DFT results

Measurements on SrC2 (I4/mmm) find a formation enthalpy of -75 kJ/mol (tetragonal, 298.15 K).
Task: estimate the r2SCAN meta-GGA result for SrC<sub>2</sub>-I.
Answer: formation energy -0.14 eV/atom

Q: What does r2SCAN+rVV10 give for cubic copper titanium sulfide (Cu<sub>4</sub>TiS<sub>4</sub>) [P-43m, #215]?
A: The net magnetic moment is 0.00 μB/atom.

Task: estimate the HSE06 hybrid DFT result for orthorhombic Zn<sub>2</sub>TiON<sub>2</sub> [Cmc2<sub>1</sub>, #36].
Answer: formation energy -1.09 eV/atom

Q: What does r2SCAN meta-GGA give for LuTi4C2O4 [P2/m]?
A: The bulk modulus is 188 GPa.